r²SCAN+rVV10 gives SiHCl₃ on fluorinated monoclinic ZrO₂(-111) with 18.0 F/nm² (coverage 0.75 per nm², intact) (remark: the surface is metastable, as it has a lower form) a shortest bond from adsorbate Cl to surface Zr of 3.46 Å, a largest change in Si-Cl bond length on adsorption of 0.030 Å and a largest change in Si-H bond length on adsorption of -0.004 Å.